DFT results

| Crystal | Symmetry | Functional | Closest Mg–Ag contact distance [angstrom] | Closest Ca–Ag contact distance [angstrom] |
|---|---|---|---|---|
| tetragonal CaMg2Ag intermetallic | P4/nmm | r2SCAN | 2.86 | 3.15 |